## orthorhombic ZnCa (No. 63)
WC results
remark: doubtful
Fermi velocity averaged over the Fermi surface: 4.529 10⁵ m/s

## CoNi3 (P-6m2)
DFT-PBEsol results
Fermi velocity averaged over the Fermi surface: 2.450 10⁵ m/s
DOS spin polarization near EF: -77.16 %
maximum site-projected spin moment: 1.669 μB
observed: CoNi3 (Fm-3m): ordered moment = 1.9 μB (for Co, neutron diffraction)

## Ni2AuZn (I4/mmm), -1.5% biaxial strain in the (001) plane
DFT-PBEsol results
Fermi velocity averaged over the Fermi surface: 3.029 10⁵ m/s
E_strain: 2.017 meV atom⁻¹
mean in-plane stress σ∥ (positive = tensile): -1.673 GPa

## hexagonal SnCu2Sb (No. 187), on the lattice of Ni2SnSb
DFT (r2SCAN) results
remark: doubtful
Fermi velocity averaged over the Fermi surface: 9.499 10⁵ m/s

## hexagonal scandium polonide (No. 194)
r²SCAN+SOC results
remark: doubtful
Fermi velocity averaged over the Fermi surface: 2.775 10⁵ m/s

## tetragonal SnNiAu2 (No. 123)
TM results
remark: doubtful
Fermi velocity averaged over the Fermi surface: 5.981 10⁵ m/s

## hexagonal platinum monobismuthide (No. 194), on the lattice of PtSb
WC results
remark: doubtful
Fermi velocity averaged over the Fermi surface: 8.616 10⁵ m/s

## CuSi (P63/mmc)
SCAN results
Fermi velocity averaged over the Fermi surface: 8.251 10⁵ m/s

## cubic Cu3Li (No. 221), on the lattice of AuCu3
hybrid DFT (HSE06) results
remark: doubtful
Fermi velocity averaged over the Fermi surface: 10.36 10⁵ m/s

## hcp cadmium, at 1.5 GPa
DFT-PBEsol results
remark: doubtful
Fermi velocity averaged over the Fermi surface: 12.08 10⁵ m/s

## trigonal AsAlNSb (No. 156)
DFT (LDA) results
remark: doubtful
Fermi velocity averaged over the Fermi surface: 5.494 10⁵ m/s

## tetragonal Pt2NbIn (No. 123)
DFT (r2SCAN) results
remark: doubtful
Fermi velocity averaged over the Fermi surface: 4.457 10⁵ m/s

## NiAs-type zirconium monotelluride
rMS-RPBEl results
remark: doubtful
Fermi velocity averaged over the Fermi surface: 3.698 10⁵ m/s

## orthorhombic CdPbTe2 (No. 38)
rev-vdW-DF2 results
remark: doubtful
Fermi velocity averaged over the Fermi surface: 3.411 10⁵ m/s

## MgIn (C2/m)
hybrid DFT (HSE06) results
remark: doubtful
Fermi velocity averaged over the Fermi surface: 12.67 10⁵ m/s

## LuTl3 (Pm-3m)
r²SCAN+rVV10 results
Fermi velocity averaged over the Fermi surface: 7.861 10⁵ m/s

## orthorhombic TiSiC2 (No. 25), on the lattice of PbSiC2
DFT (LDA) results
remark: doubtful
Fermi velocity averaged over the Fermi surface: 2.732 10⁵ m/s

## B11 AgTi (No. 129)
hybrid DFT (HSE06) results
remark: doubtful
Fermi velocity averaged over the Fermi surface: 5.516 10⁵ m/s

## L12 Pt3Ag (Pm-3m), +1% uniaxial strain along [110], other dimensions held
DFT (LDA) results
Fermi velocity averaged over the Fermi surface: 4.121 10⁵ m/s

## Au2CuZn (P4/mmm)
hybrid DFT (HSE06) results
remark: doubtful
Fermi velocity averaged over the Fermi surface: 14.87 10⁵ m/s

## tetragonal RuGe2 (No. 123), on the lattice of RuSi2
DFT (r2SCAN) results
remark: doubtful
Fermi velocity averaged over the Fermi surface: 4.106 10⁵ m/s

## MgNbPt2 (P4/mmm)
TPSS results
remark: doubtful
Fermi velocity averaged over the Fermi surface: 5.848 10⁵ m/s

## rhombohedral GaHf2C (No. 160), at 6 GPa
AM05 results
Fermi velocity averaged over the Fermi surface: 5.767 10⁵ m/s

## Ni3Ga (I4/mmm)
DFT-PBEsol results
Fermi velocity averaged over the Fermi surface: 1.831 10⁵ m/s

## tetragonal NiCo2W (No. 123)
DFT (LDA) results
Fermi velocity averaged over the Fermi surface: 2.396 10⁵ m/s

## cubic CuInSb (No. 216)
OFR2 results
remark: doubtful
Fermi velocity averaged over the Fermi surface: 9.757 10⁵ m/s

## rhombohedral InAgSeTe (No. 160), +2.4% biaxial strain in the (0001) plane
DFT-PBEsol results
remark: doubtful
Fermi velocity averaged over the Fermi surface: 3.378 10⁵ m/s

## hexagonal ruthenium monosilicide (No. 194)
DFT (LDA) results
remark: doubtful
Fermi velocity averaged over the Fermi surface: 2.323 10⁵ m/s

## tetragonal AlMgYLa (No. 99), on the lattice of LaYAgAl
DFT (r2SCAN) results
remark: doubtful
Fermi velocity averaged over the Fermi surface: 2.512 10⁵ m/s

## cubic InCuAuHf (No. 216)
hybrid DFT (HSE06) results
remark: doubtful
Fermi velocity averaged over the Fermi surface: 8.602 10⁵ m/s

## hexagonal ZrPo (No. 194)
PBEsol+SOC results
remark: doubtful
Fermi velocity averaged over the Fermi surface: 3.430 10⁵ m/s

## cubic SnAuSb (No. 216)
OFR2 results
Fermi velocity averaged over the Fermi surface: 6.629 10⁵ m/s